Computed values

monoclinic C3Si7 (Cm), +1.6% biaxial strain in the (001) plane by PET-OMat-S (machine-learned potential) => E_strained − E_unstrained 5.356 meV/atom, average in-plane stress (σxx + σyy)/2 (tensile > 0) 3.916 GPa
o-hafnium oxide (Pca2_1), -2.25% uniaxial strain along [001], other dimensions held by PET-OMat-S+D3(BJ) (machine-learned potential) => E_strained − E_unstrained 6.840 meV/atom, σ_uniaxial (tensile > 0) -8.793 GPa
rhombohedral scandium tungsten oxide Sc6WO12 (R-3), -2.4% biaxial strain in the (0001) plane by HSE06 hybrid DFT (remark: doubtful: two programs disagree under PBEsol) => E_strained − E_unstrained 14.74 meV/atom
orthorhombic cobalt platinum nickel silicide CoPtNi2Si5 (Imm2), +3% biaxial strain in the (001) plane by PET-OMat-S (machine-learned potential) => E_strained − E_unstrained 8.319 meV/atom, average in-plane stress (σxx + σyy)/2 (tensile > 0) 3.300 GPa
monoclinic BaSbO3 (C2/m), +2.25% uniaxial strain along [001], other dimensions held by r2SCAN meta-GGA => E_strained − E_unstrained 4.902 meV/atom, σ_uniaxial (tensile > 0) 4.870 GPa
moganite (silica), +0.8% biaxial strain in the (010) plane by BKS (force field) (remark: doubtful) => E_strained − E_unstrained 0.956 meV/atom, average in-plane stress (σxx + σyy)/2 (tensile > 0) 1.590 GPa
monoclinic iridium rhodium silicide IrRhSi2 (P2_1/m), -0.5% biaxial strain in the (010) plane by OFR2 => E_strained − E_unstrained 0.563 meV/atom, average in-plane stress (σxx + σyy)/2 (tensile > 0) -1.478 GPa
wurtzite zinc polonide, +2% biaxial strain in the (0001) plane by PET-MAD-S 1.6 (machine-learned potential) => E_strained − E_unstrained 6.580 meV/atom, average in-plane stress (σxx + σyy)/2 (tensile > 0) 1.603 GPa